First-principles data

Zr₃GaC (zirconium gallium carbide) in No. 221 by PET-MAD-S 1.6 (machine-learned potential) (remark: without LO-TO splitting) -> highest optical phonon frequency at Γ 605 cm^-1
Mg₆In₂N (magnesium indium nitride) in No. 123 by MACE-MPA-0 (machine-learned potential) (remark: without LO-TO splitting) -> highest optical phonon frequency at Γ 391 cm^-1
KSrSb (potassium strontium antimonide) in No. 216 by r²SCAN (remark: without LO-TO splitting) -> highest optical phonon frequency at Γ 133 cm^-1
alpha-tin(II) sulfide in No. 62, biaxial ε_∥ = +2.4%, (010) plane by PET-OMat-S (machine-learned potential) (remark: without LO-TO splitting) -> highest optical phonon frequency at Γ 275 cm^-1